elementary step HfCl$_2$* → HfCl* + Cl* at the Hf/N-terminated (100) surface of HfN | optB88-vdW//rev-vdW-DF2 (remark: this method puts whole depositions too far uphill; the program warned about an electronic state) | Δ$_r$E for separately adsorbed species 0.91 eV